pyrite-type MgO2 by G0W0 from r2SCAN => computed Eg^dir (G0W0+SOC) 8.29 eV, computed difference between the direct and fundamental band gaps (G0W0+SOC) 0.13 eV